DFT results

Task: estimate the r2SCAN result for rhombohedral Au7K4Ge2 (R-3m).
Answer: reflectance (λ = 450 nm) 47 %, reflectance (λ = 550 nm) 43 %, reflectance (λ = 633 nm) 46 % and reflectance (λ = 650 nm) 48 %

Q: What does r2SCAN give for Ni2Zn2Al (Imma)?
A: The reflectance (λ = 450 nm) is 38 %, the reflectance (λ = 550 nm) is 48 %, the reflectance (λ = 633 nm) is 56 % and the reflectance (λ = 650 nm) is 58 %.

Q: What does r2SCAN give for tetragonal Rh2MnMgC (P4/mmm)?
A: The reflectance (λ = 450 nm) is 52 %, the reflectance (λ = 550 nm) is 51 %, the reflectance (λ = 633 nm) is 51 % and the reflectance (λ = 650 nm) is 51 %.

Task: estimate the r2SCAN result for Ta3VFe2 (P4/mmm).
Answer: reflectance (λ = 450 nm) 52 %, reflectance (λ = 550 nm) 58 %, reflectance (λ = 633 nm) 60 % and reflectance (λ = 650 nm) 60 %

Task: estimate the r2SCAN result for monoclinic Sn2Pd8Hf (C2/m).
Answer: reflectance (λ = 450 nm) 52 %, reflectance (λ = 550 nm) 53 %, reflectance (λ = 633 nm) 53 % and reflectance (λ = 650 nm) 53 %

Q: What does r²SCAN+U give for cubic Ni4Cu3AgO12 (Im-3)?
A: The reflectance (λ = 450 nm) is 31 %, the reflectance (λ = 550 nm) is 33 %, the reflectance (λ = 633 nm) is 38 % and the reflectance (λ = 650 nm) is 40 %.

Q: What does r2SCAN give for tetragonal AlAuY2 (P4/mmm)?
A: The reflectance (λ = 450 nm) is 47 %, the reflectance (λ = 550 nm) is 52 %, the reflectance (λ = 633 nm) is 52 % and the reflectance (λ = 650 nm) is 52 %.

Q: What does r2SCAN give for monoclinic In2AuSr2 (C2/m)?
A: The reflectance (λ = 450 nm) is 43 %, the reflectance (λ = 550 nm) is 55 %, the reflectance (λ = 633 nm) is 53 % and the reflectance (λ = 650 nm) is 53 %.

Q: What does r2SCAN give for rhombohedral Ni8NbSc3 (R3m)?
A: The reflectance (λ = 450 nm) is 55 %, the reflectance (λ = 550 nm) is 62 %, the reflectance (λ = 633 nm) is 72 % and the reflectance (λ = 650 nm) is 72 %.

Q: What does r2SCAN give for tetragonal RuPaAsH (P4/nmm)?
A: The reflectance (λ = 450 nm) is 53 %, the reflectance (λ = 550 nm) is 47 %, the reflectance (λ = 633 nm) is 47 % and the reflectance (λ = 650 nm) is 48 %.

Q: What does r2SCAN give for orthorhombic Ga3RhBa (Imma)?
A: The reflectance (λ = 450 nm) is 55 %, the reflectance (λ = 550 nm) is 55 %, the reflectance (λ = 633 nm) is 56 % and the reflectance (λ = 650 nm) is 55 %.

Task: estimate the r2SCAN result for hexagonal In2Pd3Sr (P6/mmm).
Answer: reflectance (λ = 450 nm) 47 %, reflectance (λ = 550 nm) 61 %, reflectance (λ = 633 nm) 65 % and reflectance (λ = 650 nm) 64 %